Simulation summary

ordered Mg₀.₂Cd₀.₈Se (No. 160), (112̄0) face, film thickness 4.4 Å / PBE / ionization potential 5.9 eV
4H-tin(IV) sulfide (No. 186), freestanding sheet, 3-layer / r2SCAN+D3(BJ) / ionization potential 7.0 eV [measured: SnS2 (P-3m1): ionisation energy = 6.44 eV (single crystal, 300 K, slight surface contamination, possible band bending, XPS)]
platinum(IV) sulfide (No. 164), freestanding sheet, 1-layer / PBEsol / ionization potential 6.2 eV
ordered Hf₀.₅Zr₀.₅O₂ (No. 59), (010) face, film thickness 7.2 Å / PBEsol / ionization potential 6.0 eV
2H-indium(III) arsenide, (101̄0) face, film thickness 3.7 Å / r2SCAN / ionization potential 5.3 eV [measured: InAs (F-43m): ionisation energy = 5.31 eV (photothreshold)]
CuPt-ordered In₀.₅Ga₀.₅As (No. 160), (112̄0) face, film thickness 6.2 Å / PBE / ionization potential 4.9 eV
wurtzite aluminum arsenide (No. 186), (101̄0) face, film thickness 7.0 Å / HSE06@PBE / ionization potential 5.8 eV [measured: AlAs (F-43m): ionisation energy = 6 eV]
ordered Ga₀.₈Al₀.₂As (No. 44), (100) face, film thickness 4.0 Å / PBEsol / ionization potential 5.3 eV
CdP₂SnS₆ (No. 148), freestanding sheet, 2-layer / PBE+D2 / ionization potential 5.6 eV
Sc₂InN₃ (No. 139), (110) face, film thickness 6.8 Å / LDA / ionization potential 4.4 eV
ZnGeN2 (P21/c), (010) surface, 12.7 Å film / r2SCAN / ionization potential 6.0 eV
Bi₄Sb₂Te₉, freestanding sheet / BLYP / ionization potential 4.9 eV
ordered Sn₀.₅Ge₀.₅O₂ (No. 31), (100) face, film thickness 9.3 Å / SCAN / ionization potential 7.0 eV
Ge₅Si (No. 156), (112̄0) face, d_slab = 8.1 Å, hydrogen termination / r2SCAN+rVV10 / ionization potential 4.7 eV
In₂Sb₄Se₆Te₃, freestanding sheet / HSE06 / ionization potential 5.7 eV
MgZnO2 (P4/mmm), (110) surface, 8.5 Å film / PBEsol / ionization potential 4.6 eV
CsTlP₂S₆ (No. 44), (100) face, film thickness 10.6 Å / PBE / ionization potential 5.5 eV
SnZnSe₂ (No. 160), freestanding sheet, 2-layer / HSE06 (remark: doubtful) / ionization potential 6.7 eV
In₂Ga₃N₂As₃ (No. 44), (100) face, film thickness 7.8 Å / PBE / ionization potential 4.7 eV
BAl₂As₂Sb (No. 44), (100) face, film thickness 5.8 Å / LDA / ionization potential 5.2 eV
α-PbO2-type germanium oxide (No. 60), (100) face, film thickness 6.5 Å / PBE+D3(BJ) / ionization potential 8.3 eV
InGa₂PSb₂ (No. 44), (010) face, film thickness 4.3 Å / PBEsol / ionization potential 4.5 eV
Ge₂SiC₃ (No. 8), (010) face, film thickness 9.6 Å / SCAN / ionization potential 4.8 eV
GaAl₂P₃ (No. 156), (112̄0) face, film thickness 3.9 Å / HSE06@PBE / ionization potential 6.4 eV